Simulation summary

| compound | space group | theory | result |
|---|---|---|---|
| Pd2ZrGa | Fm-3m | r²SCAN | formation enthalpy -0.75 eV/atom |
| PdAu3 | I4/mmm | r²SCAN | g(EF) 0.30 per eV per atom |
| CuC2O2N2H10Cl2 | P-1 | r²SCAN+rVV10 | band gap pressure coefficient -63.9 meV/GPa; calculated dE_g/d ln V 1.37 eV; calculated dE_g^dir/d ln V 1.00 eV; normalized volume derivative of the magnetic moment, (V/M)(dM/dV) 0.19; hydrostatic bulk modulus 21.4 GPa |
| zircon-type yttrium phosphate | - | r²SCAN | CBM effective mass 1.80 mₑ |
| CuZr2Se4 | Fd-3m | r²SCAN | quadrupole asymmetry parameter for selenium 0.00 |
| AlSiSe | R-3m | r²SCAN+rVV10 | bulk modulus K 40 GPa |
| AgMgF3 | Pnma | r²SCAN | band gap pressure coefficient 6.8 meV/GPa; calculated dE_g/d ln V -0.65 eV; calculated dE_g^dir/d ln V -0.65 eV; hydrostatic bulk modulus 94.7 GPa |
| Fr2PtP2 | Cmcm | r²SCAN+rVV10 | CBM effective mass 0.65 mₑ |